Calculated properties

* amorphous ternary oxide containing indium and zinc in a mole ratio of 2 to 1, O atom (bonded to 2 In and 2 Zn at 2.02 to 2.13 Å), pristine structure from quench run 6: r2SCAN with semicore states (remark: such values missed their lab check; a learned potential made the glass) quadrupole coupling C_Q of ¹⁷O -2.92 MHz
* zinc-blende InP (F-43m), Se on P's site, charge +1, atom: In with 3 P at 2.53 Å and 1 Se at 2.72 Å, 2.7 Å from the defect: r2SCAN ΔSCF (remark: such values missed their lab check, which had only other elements; one k-point can split like atoms by about 0.3 eV) core-level In 3d binding-energy shift (relative to the perfect crystal) 0.54 eV, initial-state part of the In 3d shift (relative to the perfect crystal) 0.50 eV, final-state (screening) part of the In 3d shift (relative to the perfect crystal) 0.04 eV
* an extra F atom in amorphous Ta50C25N25, in one cell, at the most stable site, with nearby atoms Ta 2.24, Ta 2.25, Ta 2.27, Ta 2.52, N 2.57 Å away, without zero-point energy: RPBE on rescaled r2SCAN geometries (remark: not checked against measurements; the glass itself settled at a site, which makes this unsure; a most stable site has a host atom moved to another place, and a lower one may have been missed; a learned potential made the glass) solution energy at the most stable site (per atom, from F2 gas) -3.14 eV
* uncovered (110) face of tantalum, surface Ta atom (bonded to 10 Ta, and to Zn of the adsorbate; level with the adsorbate-free surface's top heavy atom; one of 3 alike) beside reacted ZnEt2 (split into C2H5Zn (on Ta) and C2H5 (on Ta)), coverage 0.81 × 10¹⁴ cm⁻²: r2SCAN ΔSCF on r2SCAN+rVV10 geometries (remark: its lab check passed, but had no case like this; other products may be lower) core-level Ta 4f7/2 binding energy (from the Fermi level, calibrated to one measured line) 21.88 eV, core-level Ta 4f7/2 binding-energy shift (relative to the substrate's own line) 0.31 eV, initial-state part of the Ta 4f7/2 shift (relative to the substrate's own line) 0.42 eV, final-state (screening) part of the Ta 4f7/2 shift (relative to the substrate's own line) -0.11 eV
* amorphous In-Ga-Zn oxide (In:Ga:Zn = 1:2:1), Zn atom (bonded to 4 O at 1.89 to 2.00 Å), defect-free, quenched sample 7: r2SCAN with semicore states (remark: such values missed their lab check; a learned potential made the glass) quadrupole coupling C_Q of ⁶⁷Zn 40.2 MHz
* amorphous ternary oxide containing indium and gallium in a mole ratio of 2 to 1, O atom (bonded to 2 In and 1 Ga; 2.45 Å from the defect) (the higher in shift of 2 such) at interstitial H (charge -1; as H on metal; nearest metals Ga at 1.6 Å, In at 2.1 Å, Ga at 3.0 Å, Ga at 3.1 Å and Ga at 3.4 Å): r²SCAN (remark: not checked against measurements; a learned potential made the glass; usually not the lowest form at this charge; without the cell's charged background, about 0.2 eV higher per unit of positive charge; with the core hole its sign may differ) initial-state O 1s binding-energy shift (relative to its element's mean in the defect-free film) -0.38 eV, initial-state O 1s binding-energy shift (relative to the same atom without the defect) -0.13 eV
* bulk AlN (P63mc) in which tellurium occupies 6.25% of the nitrogen positions (impurity density 3.0×10²¹ cm⁻³), periodic neutral impurities, r2SCAN lattice of the undoped host, spin-orbit coupling neglected: r²SCAN (remark: not checked against measurements; the structure may be peculiar to so small a cell; the conduction band edge is ill-defined) shift on doping of the lowest level into which the conduction band edge splits (minority spin) -0.799 eV, spectral weight of the lowest level into which the conduction band edge splits (minority spin) 40 %, shift on doping of the second-lowest level into which the conduction band edge splits (minority spin) 0.625 eV, spectral weight of the second-lowest level into which the conduction band edge splits (minority spin) 40 %
* niobium mononitride (#187), Cl_i defect, lowest-energy site, Cl kicks out N and occupies its site, Cl coordinated by 6 Nb and 9 N, host N displaced off-lattice: r²SCAN (remark: rough, from a coarse k-mesh) relaxation volume 22.2 Å³